Computed values

HSE06 on r2SCAN geometries run on amorphous mixed oxide of indium, gallium and zinc in the atomic proportions 1:3:6, In atom (bonded to 5 O; 3.73 Å from the defect) at an O vacancy (charge +2; the missing O was bonded to 3 In and 1 Zn; nearest metals Zn at 2.4 Å, In at 2.4 Å, In at 2.5 Å, In at 2.7 Å and In at 2.9 Å) (remark: such values missed their lab check, which had only other elements; a learned potential made the glass; includes a lasting rearrangement of the glass) finished: quadrupole coupling constant C_Q of ¹¹⁵In = -190 MHz
DFT-r2SCAN run on amorphous mixed oxide of indium, gallium and zinc in the atomic proportions 1:1:4, In atom (bonded to 5 O at 2.06 to 2.27 Å), defect-free, quenched sample 6 (remark: such values missed their lab check, which had only other elements; a learned potential made the glass) finished: quadrupole coupling constant C_Q of ¹¹⁵In = -307 MHz, quadrupolar asymmetry = 0.40
HSE06 on r2SCAN geometries run on amorphous mixed oxide of indium, gallium and zinc in the atomic proportions 1:1:2, In atom (bonded to 5 O; 3.66 Å from the defect) at an O vacancy (charge +2; the missing O was bonded to 4 Zn; nearest metals Zn at 1.9 Å, Zn at 2.2 Å, Zn at 2.4 Å, Zn at 2.7 Å and Zn at 2.9 Å) (remark: such values missed their lab check, which had only other elements; a learned potential made the glass) finished: quadrupole coupling constant C_Q of ¹¹⁵In = 221 MHz
LAK on r2SCAN geometries run on amorphous mixed oxide of indium, gallium and zinc in the atomic proportions 2:3:1, In atom (bonded to 5 O; to 6 O without the defect; 2.78 Å from the defect) at an O vacancy holding one H (charge -1; as H on metal; the missing O was bonded to 1 In, 2 Ga and 1 Zn; nearest metals Ga at 1.6 Å, Ga at 1.8 Å, Zn at 2.5 Å, In at 2.8 Å and Ga at 3.3 Å) (remark: such values missed their lab check, which had only other elements; a learned potential made the glass; metals trap two of the electrons, and in HSE06 such forms are almost never as stable as charge +1; the sign means little, as η is near 1) finished: quadrupole coupling constant C_Q of ¹¹⁵In = 282 MHz
HSE06 on r2SCAN geometries run on amorphous In-Ga oxide (In:Ga = 3:1), In atom (bonded to 5 O at 2.09 to 2.22 Å) (the higher in coupling of 2 such), defect-free, quenched sample 6 (remark: such values missed their lab check, which had only other elements; a learned potential made the glass) finished: quadrupole coupling constant C_Q of ¹¹⁵In = 208 MHz
DFT-r2SCAN run on indium zinc oxide (amorphous, 2 In per 1 Zn), In atom (with a share of the trapped electrons; neighbours O at 2.15, 2.25, 2.31 and 2.31 Å; nearest metal In at 2.77 Å; 2.65 Å from the defect) at interstitial H (charge -1; as a hydroxyl; nearest metals In at 2.5 Å, Zn at 2.5 Å, In at 2.6 Å, In at 2.7 Å and In at 3.0 Å) (remark: such values missed their lab check, which had only other elements; a learned potential made the glass; it may ionize in a larger cell; metals trap two of the electrons, and in HSE06 such forms are almost never as stable as charge +1; the sign means little, as η is near 1) finished: quadrupole coupling constant C_Q of ¹¹⁵In = 218 MHz, quadrupolar asymmetry = 0.97
HSE06 on r2SCAN geometries run on indium gallium oxide (amorphous, 1 In per 2 Ga), In atom (bonded to 6 O at 2.02 to 2.50 Å), defect-free, quenched sample 7 (remark: such values missed their lab check, which had only other elements; a learned potential made the glass) finished: quadrupole coupling constant C_Q of ¹¹⁵In = 301 MHz
LAK on r2SCAN geometries run on amorphous mixed oxide of indium, gallium and zinc in the atomic proportions 10:1:1, In atom (bonded to 5 O; 3.40 Å from the defect) at an O vacancy with one H 2.6 Å away (charge -1; as H on metal; the missing O was bonded to 3 In; the metals nearest to the vacant site are In at 1.9 Å, In at 2.2 Å, In at 2.3 Å, In at 2.9 Å and Zn at 3.2 Å) (remark: such values missed their lab check, which had only other elements; a learned potential made the glass; it may ionize in a larger cell; metals trap two of the electrons, and in HSE06 such forms are almost never as stable as charge +1) finished: quadrupole coupling constant C_Q of ¹¹⁵In = 178 MHz
DFT-r2SCAN run on amorphous In-Ga-Zn oxide (In:Ga:Zn = 4:1:1), In atom (bonded to 5 O; 3.96 Å from the defect) at an O vacancy (charge +2; the missing O was bonded to 2 In and 1 Zn; nearest metals Zn at 1.9 Å, In at 1.9 Å, In at 2.3 Å, In at 3.1 Å and In at 3.2 Å) (remark: such values missed their lab check, which had only other elements; a learned potential made the glass; the sign means little, as η is near 1) finished: quadrupole coupling constant C_Q of ¹¹⁵In = -210 MHz, quadrupolar asymmetry = 0.96
DFT-r2SCAN run on indium zinc oxide (amorphous, 5 In per 1 Zn), In atom (bonded to 5 O; 3.90 Å from the defect) at an O vacancy holding two H (charge 0; as two H on metals; the missing O was bonded to 3 In; nearest metals In at 2.0 Å, In at 2.1 Å, In at 2.2 Å, In at 3.3 Å and Zn at 3.3 Å) (remark: such values missed their lab check, which had only other elements; a learned potential made the glass) finished: quadrupole coupling constant C_Q of ¹¹⁵In = 238 MHz, quadrupolar asymmetry = 0.56
HSE06 on r2SCAN geometries run on amorphous mixed oxide of indium, gallium and zinc in the atomic proportions 3:2:1, In atom (bonded to 5 O; to 6 O without the defect; 3.05 Å from the defect) at an O vacancy holding two H (charge 0; as two H on metals; the missing O was bonded to 2 In, 1 Ga and 1 Zn; nearest metals Zn at 1.7 Å, Ga at 2.0 Å, In at 2.8 Å, In at 2.8 Å and In at 3.2 Å) (remark: such values missed their lab check, which had only other elements; a learned potential made the glass; includes a lasting rearrangement of the glass) finished: quadrupole coupling constant C_Q of ¹¹⁵In = 331 MHz
LAK on r2SCAN geometries run on amorphous InGaZnO4 generated with a cooling rate of 270 K/ps, In atom (bonded to 5 O; to 6 O without the defect; 2.60 Å from the defect) at an O vacancy with one H 4.6 Å away (charge +1; as H on metal; the missing O was bonded to 1 In and 3 Zn; the metals nearest to the vacant site are Zn at 1.9 Å, Zn at 2.3 Å, In at 2.6 Å, Zn at 2.9 Å and Ga at 3.2 Å) (remark: such values missed their lab check, which had only other elements; a learned potential made the glass; includes a lasting rearrangement of the glass) finished: quadrupole coupling constant C_Q of ¹¹⁵In = 203 MHz
HSE06 on r2SCAN geometries run on indium gallium oxide (amorphous, 2 In per 1 Ga), In atom (neighbours O at 2.06, 2.11, 2.17 and 2.24 Å; H at 1.88 Å; nearest metal Ga at 3.22 Å; 1.88 Å from the defect) at an O vacancy holding two H (charge 0; as two H on metals; the missing O was bonded to 4 In; nearest metals In at 2.2 Å, In at 2.2 Å, In at 2.3 Å, In at 2.4 Å and Ga at 3.7 Å) (remark: such values missed their lab check, which had only other elements; a learned potential made the glass) finished: quadrupole coupling constant C_Q of ¹¹⁵In = 149 MHz, quadrupolar asymmetry = 0.58
DFT-r2SCAN run on amorphous In2O3 (a-In2O3), In atom (bonded to 5 O at 2.09 to 2.21 Å), defect-free, quenched sample 7 (remark: such values missed their lab check, which had only other elements; a learned potential made the glass) finished: quadrupole coupling constant C_Q of ¹¹⁵In = 194 MHz, quadrupolar asymmetry = 0.89
LAK on r2SCAN geometries run on indium zinc oxide (amorphous, 1 In per 2 Zn), In atom (bonded to 5 O; to 6 O without the defect; 2.47 Å from the defect) at an O vacancy (charge +2; the missing O was bonded to 1 In and 3 Zn; nearest metals Zn at 1.8 Å, In at 2.5 Å, Zn at 2.5 Å, Zn at 2.6 Å and In at 3.3 Å) (remark: such values missed their lab check, which had only other elements; a learned potential made the glass; includes a lasting rearrangement of the glass) finished: quadrupole coupling constant C_Q of ¹¹⁵In = 79 MHz
DFT-r2SCAN run on amorphous In-Ga oxide (In:Ga = 1:1), In atom (bonded to 5 O at 2.02 to 2.27 Å), defect-free, quenched sample 6 (remark: such values missed their lab check, which had only other elements; a learned potential made the glass) finished: quadrupole coupling constant C_Q of ¹¹⁵In = 272 MHz, quadrupolar asymmetry = 0.60
DFT-r2SCAN run on amorphous In-Ga-Zn oxide (In:Ga:Zn = 2:1:1), In atom (bonded to 7 O at 2.07 to 2.44 Å), defect-free, quenched sample 8 (remark: such values missed their lab check, which had only other elements; a learned potential made the glass; the sign means little, as η is near 1) finished: quadrupole coupling constant C_Q of ¹¹⁵In = -255 MHz, quadrupolar asymmetry = 0.96
LAK on r2SCAN geometries run on amorphous In-Ga-Zn oxide (In:Ga:Zn = 2:1:3), In atom (bonded to 5 O; 3.67 Å from the defect) at interstitial H (charge -1; as H on metal; nearest metals In at 1.8 Å, Ga at 1.9 Å, Zn at 2.5 Å, Zn at 3.2 Å and In at 3.3 Å) (remark: such values missed their lab check, which had only other elements; a learned potential made the glass; usually not the lowest form at this charge; includes a lasting rearrangement of the glass) finished: quadrupole coupling constant C_Q of ¹¹⁵In = -115 MHz
HSE06 on r2SCAN geometries run on indium zinc oxide (amorphous, 1 In per 1 Zn), In atom (bonded to 5 O; to 6 O without the defect; 2.35 Å from the defect) at an O vacancy with one H 3.6 Å away (charge -1; as H on metal; the missing O was bonded to 1 In and 3 Zn; the metals nearest to the vacant site are In at 2.0 Å, Zn at 2.1 Å, In at 2.4 Å, In at 2.6 Å and Zn at 3.1 Å) (remark: such values missed their lab check, which had only other elements; a learned potential made the glass; it may ionize in a larger cell; metals trap two of the electrons, and in HSE06 such forms are almost never as stable as charge +1) finished: quadrupole coupling constant C_Q of ¹¹⁵In = 231 MHz
DFT-r2SCAN run on amorphous mixed oxide of indium, gallium and zinc in the atomic proportions 5:1:6, In atom (bonded to 6 O at 2.10 to 2.37 Å), defect-free, quenched sample 5 (remark: such values missed their lab check, which had only other elements; a learned potential made the glass) finished: quadrupole coupling constant C_Q of ¹¹⁵In = -141 MHz, quadrupolar asymmetry = 0.58
DFT-r2SCAN run on indium zinc oxide (amorphous, 1 In per 5 Zn), In atom (bonded to 4 O and 1 H; to 4 O without the defect; 1.87 Å from the defect) at an O vacancy holding one H (charge -1; as H on metal; the missing O was bonded to 2 In and 1 Zn; nearest metals In at 1.7 Å, Zn at 1.8 Å, In at 2.6 Å, Zn at 2.8 Å and In at 3.0 Å) (remark: such values missed their lab check, which had only other elements; a learned potential made the glass; it may ionize in a larger cell; metals trap two of the electrons, and in HSE06 such forms are almost never as stable as charge +1) finished: quadrupole coupling constant C_Q of ¹¹⁵In = 185 MHz, quadrupolar asymmetry = 0.23
DFT-r2SCAN run on amorphous mixed oxide of indium, gallium and zinc in the atomic proportions 2:1:2, In atom (bonded to 5 O; to 4 O without the defect; 3.21 Å from the defect) at an O vacancy (charge +2; the missing O was bonded to 3 In and 1 Zn; nearest metals Zn at 2.0 Å, In at 2.2 Å, In at 2.6 Å, Zn at 2.8 Å and In at 3.2 Å) (remark: such values missed their lab check, which had only other elements; a learned potential made the glass) finished: quadrupole coupling constant C_Q of ¹¹⁵In = -202 MHz, quadrupolar asymmetry = 0.83